First-principles data

PET-MAD-S 1.6+D3(BJ) (machine-learned potential) predicts that LuHI$_2$ (P6$_3$/mmc, hexagonal) (+1.6% [11$\bar{2}$0] uniaxial strain) has an energy difference ΔE with respect to the unstrained lattice of 1.851 meV atom⁻¹ and a uniaxial stress (tension positive) of 1.413 GPa.

PET-OMAD-S (machine-learned potential) gives SnSi5C6 (R3) (-2% uniaxial strain along [0001]) an energy difference ΔE with respect to the unstrained lattice of 6.448 meV atom⁻¹ and a uniaxial stress (tension positive) of -9.353 GPa.

SevenNet-0 (machine-learned potential) gives UAs$_2$ (Pnma, orthorhombic) (+2.4% equibiaxial strain in (100)) an energy difference ΔE with respect to the unstrained lattice of 8.268 meV atom⁻¹ and an avg. in-plane stress (+ = tension) of 2.492 GPa.

r²SCAN gives 27H-SiC (P3m1, trigonal) (-0.5% [11$\bar{2}$0] uniaxial strain) an energy difference ΔE with respect to the unstrained lattice of 0.406 meV atom⁻¹ and a uniaxial stress (tension positive) of -2.526 GPa.

MEAM (force field) predicts that Mn2Fe3Co2 (Cm) (+5.4% shear strain between [010] and [001]) (remark: doubtful: this method may have relaxed the cell to another structure than the given one) has an energy difference ΔE with respect to the unstrained lattice of 4.860 meV atom⁻¹ and a σ$_{shear}$ of 2.426 GPa.

r²SCAN gives Ge$_6$SnSi$_3$C$_6$ (Pm, monoclinic) (under biaxial strain of +2% in the (001) plane, other dimensions fixed) (remark: doubtful: two programs disagree under PBEsol) an energy difference ΔE with respect to the unstrained lattice of 12.65 meV atom⁻¹.

MACE-MPA-0 (machine-learned potential) gives In$_4$NPSb$_2$ (R3m, rhombohedral) (-1.5% equibiaxial strain in (0001)) an energy difference ΔE with respect to the unstrained lattice of 3.158 meV atom⁻¹ and an avg. in-plane stress (+ = tension) of -1.189 GPa.

SevenNet-0 (machine-learned potential) gives Pt$_3$Mo (Pm$\bar{3}$m, cubic) (-1.5% equibiaxial strain in (001)) an energy difference ΔE with respect to the unstrained lattice of 3.633 meV atom⁻¹ and an avg. in-plane stress (+ = tension) of -2.544 GPa.